Computed values

Task: estimate the r2SCAN meta-GGA result for BaCa5Zn4 (P4/mmm).
Answer: Im ε$_{inter}$ at ħω = 3 eV 4.7 and Im ε$_{inter}$ at ħω = 5 eV 3.1